{"compound": "reaction Al(C2H5)2(acac)* → Al(C2H5)(acac)* + C2H5* on Al-terminated θ-CuAl2(001)", "system": "acac: acetylacetonate", "method": "rev-vdW-DF2", "remark": "this method puts whole depositions too far uphill", "ΔE_rxn (species adsorbed separately) [eV]": -0.24}
{"compound": "low quartz (silicon dioxide)", "system": "aluminum at the silicon position, charge +1, spin 1, about C2 symmetry, nucleus: Si with 4 O at 1.60 to 1.61 Å, 3.73 Å from the atom with the most spin, mean of 2 alike", "method": "HSE06", "remark": "HSE06, which gave the structure, may spread the hole too far", "atomic spin population (Voronoi partitioning) [electrons]": -0.001, "p-orbital spin population in the atom's PAW sphere [electrons]": -0.001}
{"compound": "H–Si(100)(2×1) with one Si–H bond per dimer atom", "system": "Zr atom (bonded to 4 Cl and H) of intact adsorbed ZrCl4, coverage 0.85 per nm²", "method": "r2SCAN ΔSCF on r2SCAN+rVV10 geometries", "remark": "its lab check passed, but had no case like this; its calibration, in a metal, may not carry over; less sure, as electrons probably drifted into a level that the hole pulls down; less sure for a transition metal in a compound", "Zr 3d5/2 BE (vs. E_vac of the adsorbate-free surface, one-point calibration to experiment) [eV]": 187.50}
{"compound": "non-crystalline HfO2 layer over a non-crystalline InGaZnO4 underlayer", "system": "O atom (bonded to 1 O at 1.48 Å and 3 Hf at 2.18 to 2.66 Å; 5.3 Å from the defect's centre; 4.0 Å into the amorphous HfO2 from the interface) at an O vacancy with added 2 F (charge +2; 0.9 Å into the amorphous HfO2 from the interface) in a stack", "method": "HSE06 ΔSCF", "remark": "atoms' shifts narrowly missed their lab check; one small model of the interface; includes a wider rearrangement of the stack; atoms move off their sites", "O 1s core-level shift relative to the same atom in the defect-free structure [eV]": 3.02}
{"compound": "gas-phase reaction HCl + cyclo[NHSiH2NHSiH2] → NH2SiH2NHSiH2Cl", "system": "second reactant: a molecular model of a silazane ring of two Si; surface modeled: silicon nitride", "method": "transition-state theory with Eckart tunneling on PBE0-D3(BJ)//ωB97X-D3(BJ)", "remark": "not checked against measurements; a structure keeps a stray imaginary mode", "decadic logarithm of the reaction rate constant in cm³ per molecule per second at 100 °C in the high-pressure limit": -15.7, "decadic logarithm of the reaction rate constant in cm³ per molecule per second at 200 °C in the high-pressure limit": -15.2, "decadic logarithm of the reaction rate constant in cm³ per molecule per second at 300 °C in the high-pressure limit": -14.9, "decadic logarithm of the reaction rate constant in cm³ per molecule per second at 400 °C in the high-pressure limit": -14.6}
{"compound": "a single Ru adatom on Hf(0001)", "method": "PBEsol", "remark": "the same calculation in r2SCAN+rVV10 missed its lab check on barriers", "E_d (hopping, easiest direction) [eV]": 0.381}
{"compound": "InGaZnO4 quenched into the amorphous state at 270 K ps⁻¹", "system": "In atom (bonded to 6 O; 3.85 Å from the defect) at interstitial H (charge +1; as a hydroxyl; nearest metals Zn at 2.6 Å, Ga at 2.7 Å, In at 2.7 Å, Zn at 2.7 Å and Zn at 2.8 Å)", "method": "r2SCAN", "remark": "not checked against measurements; a learned potential made the glass; without the cell's charged background, about 0.2 eV higher per unit of positive charge; with the core hole its sign may differ", "initial-state ΔBE(In 1s) vs. the In mean in the defect-free film [eV]": 0.10, "initial-state In 1s core-level shift (CLS) from the same atom's binding energy in the pristine structure [eV]": 0.04}
{"compound": "elemental silver", "space_group": "Fm-3m", "system": "P_Ag at the unstable stacking fault along the 1/6[11-2] slip path on (111)", "method": "PBEsol on r2SCAN geometries", "remark": "not checked against measurements", "ΔE_seg (site adjacent to the fault plane, nearest position, negative = segregation favored) [eV]": -0.083}